Within LDA, rock-salt MgS (001) [Fm$\bar{3}$m] (t$_{film}$ = 12.9 Å) is found to have a calculated minimum direct band gap of 2.939 eV.

The (11-20) surface of HfTiC2 [R-3m] (9.4 Å film) was studied in LDA, where its surface energy σ equals 4.00 J/m^2.

Within PBE, neutral carbon in an interstitial position in AgO [P4$_{2}$/mmc] (supercell of 32 atoms, under oxygen-rich conditions) (remark: doubtful) is found to have a defect formation enthalpy ΔH$_{f}$ of 0.13 eV.

Within PBE+D3(BJ), vanadium incorporated on the tungsten sublattice in WNbSe$_{4}$ [P$\bar{3}$m1] (sublattice concentration 1/6) is found to have an energy of substitution of -0.25 eV.

The (100) surface of Ga2AlP3 [I-4m2] (3.9 Å film) was studied in HSE06@PBE, where its EA equals 3.45 eV.

Within PBEsol, the (11$\bar{2}$0) surface of millerite (NiS) [R3m] (t$_{film}$ = 9.4 Å) (remark: doubtful) is found to have a near-Fermi-level density of states (DOS, window half-width ≈ 0.2 eV) of 0.467 states/eV per atom.

Within LDA, ordered Sn$_{0.5}$Ge$_{0.25}$Si$_{0.25}$ (010) [Cm] (t$_{film}$ = 8.2 Å) (remark: doubtful: it includes the strain energy of another functional's geometry) is found to have a surface energy σ of 0.71 J/m^2.

Within HSE06@PBE, Cd$_{3}$SeTe$_{2}$ [P3m1] is found to have a calculated width of the largest electronic gap close to E$_{F}$ of 0.887 eV and a calculated HOMO-LUMO gap of 0.887 eV.

Within LDA, Pb4HfZr3S12 [Pm] is found to have a mean nearest-neighbour (NN) distance of zirconium for a coordination number of 6 of 2.532 Å and a mean nearest-neighbour (NN) distance of hafnium for a coordination number of 6 of 2.518 Å.

Within SevenNet-0 (machine-learned potential), MoGeSi (001) [Cmcm] (t$_{film}$ = 7.0 Å) is found to have a surface energy σ of 0.94 J/m^2.

Within WC, germanium incorporated on the gallium sublattice in zinc-blende GaAs (sublattice concentration 1/16) (remark: doubtful) is found to have an energy of substitution of 1.26 eV.

Within LDA, a neutral phosphorus antisite on the niobium site (next to 6 P) in NbPBr [P$\bar{6}$m2] (biaxially strained by -0.75% in the (0001) plane, supercell of 24 atoms, pure-element chemical potentials) (remark: doubtful: it includes the strain energy of another functional's geometry) is found to have a defect formation enthalpy ΔH$_{f}$ of 2.04 eV.